Computed values

CCSD(T)//ωB97X-D3(BJ) predicts that the gas-phase dissociative electron attachment e⁻ + Mg(OH)(acac) → Mg(OH)⁻ + acac (acac: acetylacetonato) (remark: not checked against measurements) has a thermodynamic energy threshold E_thr at 0 K of 4.06 eV.
optB88-vdW//rev-vdW-DF2 gives the reaction Rh(EtCp)(cod)* → Rh(cyclo[CCH2CH2CHCHCH2CH2CH])(EtCp)* + H* on Rh(211) precovered with 7.9 O per nm² (1.78 nm² cell, cod: 1,5-cyclooctadiene) (remark: the same calculation in rev-vdW-DF2 missed its lab check on clean surfaces' barriers; the layer rearranges into a higher form than its reference, and a lower one may exist; it binds differently on the clean surface) a TS energy shift, covered minus clean surface, gas-referenced of 1.84 eV.